Computed values

With transition-state theory on r2SCAN+rVV10, we obtain for the reaction MoF6 → MoF5* + F* on Ru(0001), with a quarter layer of O in hcp hollows (2×2) (1.01 nm² cell, gas at 10 Pa) (remark: this method missed its lab check on sticking probabilities; a structure isn't fully relaxed; the product can fall back, so it assumes a further step that takes 1 s) a log10 of the net rate per site in s⁻¹, ignoring competing reactions (150 °C) of 4.2, a log10 of the net rate per site in s⁻¹, ignoring competing reactions (250 °C) of 4.2, a log10 of the net rate per site in s⁻¹, ignoring competing reactions (350 °C) of 3.0 and a log10 of the net rate per site in s⁻¹, ignoring competing reactions (450 °C) of 1.0.

With transition-state theory on optB88-vdW//r2SCAN+rVV10, we obtain for the reaction MoCl5 → MoCl4* + Cl* at a full inhibitor layer of pinacolborane (bound by HBpin → BC6H12O2* + ½ H2; 2.6 per nm²) on clean (110) facet of Mo (surface cell area 1.54 nm², p = 10 Pa) (remark: not checked against measurements; a product has no bond to the surface, and might desorb; an unconfirmed saddle; each molecule is taken to wait as the bound ion; the adsorbed precursor is ionized, so this holds only at about one per cell; the product can fall back, so it assumes a further step that takes 1 s; with estimated vibrations) a log10 of the net rate per site in s⁻¹, ignoring competing reactions (250 °C) of -4.4, a log10 of the net rate per site in s⁻¹, ignoring competing reactions (400 °C) of -1.5 and a log10 of the net rate per site in s⁻¹, ignoring competing reactions (550 °C) of -2.6.

Calculations on the reaction Hf(NEtMe)4 → HfC12H32N4(H)* (in which the surface's O-H bond parts, with what it took from the surface in brackets; Hf(NEtMe)4 = tetrakis(ethylmethylamido)hafnium) at a full inhibitor layer of acetic acid (bound by AcOH + OH* → C2H3O2* + H2O; 6.7 per nm²), less one molecule per cell, on amorphous HfO2 with 6.7 OH per 100 Å² of surface (surface cell area 1.19 nm², p = 10 Pa) with transition-state theory on optB88-vdW//r2SCAN+rVV10 (remark: not checked against measurements; crowded by its periodic images; one patch of a glass that a learned potential made; the product can fall back, so it assumes a further step that takes 1 s; with estimated vibrations) yield a log10 of the net rate per site in s⁻¹, ignoring competing reactions (150 °C) of -3.7, a log10 of the net rate per site in s⁻¹, ignoring competing reactions (250 °C) of -4.2 and a log10 of the net rate per site in s⁻¹, ignoring competing reactions (350 °C) of -5.1.

With transition-state theory on r2SCAN+rVV10, we obtain for the reaction N-H* + RuCpEt(CO)2 → N-RuEt(CO)2* + CpH (RuCpEt(CO)2 = dicarbonyl(cyclopentadienyl)(ethyl)ruthenium) on amorphous Si3N4, surface groups: 4.3 NH2/nm² + 4.3 NH/nm² (surface cell area 1.16 nm², p = 10 Pa) (remark: this method missed its lab check on sticking probabilities; a higher saddle may lie on the way; its edge-sharing tetrahedra may be unusually reactive; one patch of a glass that a learned potential made; the slab has a lower form) a log10 of the net rate per site in s⁻¹, ignoring competing reactions (150 °C) of -11.4, a log10 of the net rate per site in s⁻¹, ignoring competing reactions (250 °C) of -9.6, a log10 of the net rate per site in s⁻¹, ignoring competing reactions (350 °C) of -8.3 and a log10 of the net rate per site in s⁻¹, ignoring competing reactions (450 °C) of -7.4.

Calculations on the reaction [CH3O3S]* + HfCp(NMe2)3 → NMe2* + [CH3O3S]Hf(C5H5)(NMe2)2* (HfCp(NMe2)3 = (cyclopentadienyl)tris(dimethylamido)hafnium) at a full inhibitor layer of methanesulfonic acid (bound by MeSO3H → CH3SO3* + ½ H2; 5.4 per nm²), less one molecule per cell, on clean (111) facet of Cu (surface cell area 1.48 nm², p = 10 Pa) with transition-state theory on optB88-vdW//r2SCAN+rVV10 (remark: not checked against measurements; an unconfirmed saddle; the product can fall back, so it assumes a further step that takes 1 s; the reference layer relaxed to a lower form; with estimated vibrations) yield a log10 of the net rate per site in s⁻¹, ignoring competing reactions (150 °C) of -9.0, a log10 of the net rate per site in s⁻¹, ignoring competing reactions (250 °C) of -8.3 and a log10 of the net rate per site in s⁻¹, ignoring competing reactions (350 °C) of -9.3.

With transition-state theory on optB88-vdW//r2SCAN+rVV10, we obtain for the reaction Ru(C6H6)(chd) → Ru(C6H6)* + chd (Ru(C6H6)(chd) = (benzene)(1,3-cyclohexadiene)ruthenium) at a full inhibitor layer of bis(dimethylamino)dimethylsilane (bound by SiMe2(NMe2)2 + H* → SiC4H12N* + C2H7N; 2.1 per nm²), less one molecule per cell, on amorphous SiO2 with 4.1 OH per 100 Å² of surface (surface cell area 1.45 nm², p = 10 Pa) (remark: not checked against measurements; from a constrained structure, not a true saddle; one patch of a glass that a learned potential made; other bonds change too; the constraint may raise the top; the reference layer relaxed to a lower form; the slab has a lower form; the true top may be higher; with estimated vibrations) a log10 of the net rate per site in s⁻¹, ignoring competing reactions (150 °C) of -30.4, a log10 of the net rate per site in s⁻¹, ignoring competing reactions (250 °C) of -24.8 and a log10 of the net rate per site in s⁻¹, ignoring competing reactions (350 °C) of -21.0.

Calculations on the reaction Ru(tmm)(CO)3 → Ru(tmm)(CO)2* + CO (Ru(tmm)(CO)3 = tricarbonyl(trimethylenemethane)ruthenium) at a full inhibitor layer of 3-hexyne (bound by hexyne + H* → C6H11*; 2.7 per nm²) on amorphous TiO2 with 4.1 OH per nm² (1.46 nm² cell, gas at 10 Pa) with transition-state theory on rev-vdW-DF2//r2SCAN+rVV10 (remark: not checked against measurements; no saddle was found; one patch of a glass that a learned potential made; the products lie above the transition state; with estimated vibrations) yield a log10 of the net rate per site in s⁻¹, ignoring competing reactions (150 °C) of -25.3, a log10 of the net rate per site in s⁻¹, ignoring competing reactions (250 °C) of -20.5 and a log10 of the net rate per site in s⁻¹, ignoring competing reactions (350 °C) of -17.2.

Calculations on the reaction Mo(NMe2)4 → C8H23MoN4* + H* (by C-H scission; Mo(NMe2)4 = tetrakis(dimethylamido)molybdenum) at a full inhibitor layer of acetic acid (bound by AcOH → C2H3O2* + ½ H2; 7.4 per nm²) on clean (110) facet of W (surface cell area 1.48 nm², p = 10 Pa) with transition-state theory on r2SCAN+rVV10 (remark: not checked against measurements; from a constrained structure, not a true saddle; the final products' energy is unknown; the inhibitors move aside, over an unknown barrier; with estimated vibrations) yield a log10 of the net rate per site in s⁻¹, ignoring competing reactions (150 °C) of -54.8, a log10 of the net rate per site in s⁻¹, ignoring competing reactions (250 °C) of -45.5 and a log10 of the net rate per site in s⁻¹, ignoring competing reactions (350 °C) of -39.2.

Calculations on the reaction [C5H6O2]H* + Hf(NMe2)4 → [C5H6O2]Hf(NMe2)3* + HNMe2 (Hf(NMe2)4 = tetrakis(dimethylamido)hafnium) at a full inhibitor layer of acetylacetone (enol) (bound by Hacac → C5H7O2* + ½ H2; 2.4 per nm²) on clean (111) facet of Pt (surface cell area 1.67 nm², p = 10 Pa) with transition-state theory on r2SCAN+rVV10 (remark: not checked against measurements; with estimated vibrations) yield a log10 of the net rate per site in s⁻¹, ignoring competing reactions (150 °C) of 3.4, a log10 of the net rate per site in s⁻¹, ignoring competing reactions (250 °C) of 1.6 and a log10 of the net rate per site in s⁻¹, ignoring competing reactions (350 °C) of 0.4.

Calculations on the reaction O-H* + Hf(NMe2)4 → O-Hf(NMe2)3* + HNMe2 (Hf(NMe2)4 = tetrakis(dimethylamido)hafnium) at a full inhibitor layer of butylphosphonic acid (bound by BuPO3H2 + OH* → PC4H10O3* + H2O; 5.4 per nm²), less one molecule per cell, on amorphous Al2O3 with 7.2 OH per 100 Å² of surface (surface cell area 1.11 nm², p = 10 Pa) with transition-state theory on optB88-vdW//r2SCAN+rVV10 (remark: not checked against measurements; from a constrained structure, not a true saddle; one patch of a glass that a learned potential made; the final products' energy is unknown; the reference layer relaxed to a lower form; the slab has a lower form; with estimated vibrations) yield a log10 of the net rate per site in s⁻¹, ignoring competing reactions (150 °C) of -65.6, a log10 of the net rate per site in s⁻¹, ignoring competing reactions (250 °C) of -54.1 and a log10 of the net rate per site in s⁻¹, ignoring competing reactions (350 °C) of -46.3.

With transition-state theory on r2SCAN+rVV10, we obtain for the reaction MoCl5 → MoCl5* (between the inhibitors) at a full inhibitor layer of acetic acid (bound by AcOH → C2H3O2* + ½ H2; 6.8 per nm²), less one molecule per cell, on clean (0001) facet of Co (surface cell area 1.47 nm², p = 10 Pa) (remark: not checked against measurements; from a constrained structure, not a true saddle; other bonds change too; the adsorbed precursor is ionized, so this holds only at about one per cell; the inhibitors move aside, over an unknown barrier; the product can fall back, so it assumes a further step that takes 1 s; the top may be a constrained point on the way into the layer; with estimated vibrations) a log10 of the net rate per site in s⁻¹, ignoring competing reactions (250 °C) of 4.1, a log10 of the net rate per site in s⁻¹, ignoring competing reactions (400 °C) of 4.1 and a log10 of the net rate per site in s⁻¹, ignoring competing reactions (550 °C) of 3.4.

Calculations on the reaction O-H* + Hf(NMe2)4 → O-Hf(NMe2)3* + HNMe2 (Hf(NMe2)4 = tetrakis(dimethylamido)hafnium) at a full inhibitor layer of acetylacetone (enol) (bound by Hacac + OH* → C5H7O2* + H2O; 3.1 per nm²), less one molecule per cell, on amorphous Ta2O5 with 4.7 OH per nm² (1.27 nm² cell, gas at 10 Pa) with transition-state theory on r2SCAN+rVV10 (remark: not checked against measurements; one patch of a glass that a learned potential made; other bonds change too; the slab has a lower form; with estimated vibrations) yield a log10 of the net rate per site in s⁻¹, ignoring competing reactions (150 °C) of 4.1, a log10 of the net rate per site in s⁻¹, ignoring competing reactions (250 °C) of 4.1 and a log10 of the net rate per site in s⁻¹, ignoring competing reactions (350 °C) of 4.0.

With transition-state theory on r2SCAN+rVV10, we obtain for the reaction C4H9S* → C4H8 + SH* at a full inhibitor layer of butanethiol (bound by BuSH → C4H9S* + ½ H2; 5.6 per nm²) on bare TiN(100) slab (1.78 nm² of surface per supercell) (remark: this method missed its lab check on layers' densities and losses; the loss may only thin the layer; with estimated vibrations) a log10 of the net rate per site in s⁻¹, ignoring competing reactions (150 °C) of -17.5, a log10 of the net rate per site in s⁻¹, ignoring competing reactions (250 °C) of -11.6, a log10 of the net rate per site in s⁻¹, ignoring competing reactions (350 °C) of -7.5 and a log10 of the net rate per site in s⁻¹, ignoring competing reactions (450 °C) of -4.6.

With transition-state theory on optB88-vdW//r2SCAN+rVV10, we obtain for the reaction [C6H6N]* + HfCl4 → Cl* + [C6H6N]HfCl3 at a full inhibitor layer of aniline (bound by aniline + OH* → C6H6N* + H2O; 4.3 per nm²), less one molecule per cell, on amorphous InGaZnO4 with 6.9 OH per 100 Å² of surface (surface cell area 1.16 nm², p = 10 Pa) (remark: not checked against measurements; from a constrained structure, not a true saddle; one patch of a glass that a learned potential made; the separated products may be too high; the slab has a lower form; with estimated vibrations) a log10 of the net rate per site in s⁻¹, ignoring competing reactions (150 °C) of -2.8, a log10 of the net rate per site in s⁻¹, ignoring competing reactions (250 °C) of -0.5 and a log10 of the net rate per site in s⁻¹, ignoring competing reactions (350 °C) of 0.3.